Calculated properties

| crystal | system | theory | remark | IIR per cell (E ⊥ surface) [km/mol] |
|---|---|---|---|---|
| low-cristobalite SiO₂(101) (single-silanol coverage: 4.9 nm⁻²) | band of the skeletal bend at CH bonded to two C and O (mixed with the skeletal bend at Al bonded to C and three O; rock of CH3 bonded to C; one mode per cell) at the reacting site after the step O-SiMe3* + AlMe2(OiPr) → O-AlMe(OiPr)* + SiMe4 (earlier: SiMe3(NMe2) binds at O-H and loses NMe2 as HNMe2), lateral cell size 1.6 nm² | rev-vdW-DF2 | not checked against measurements; the product may have lower forms | 5.6 |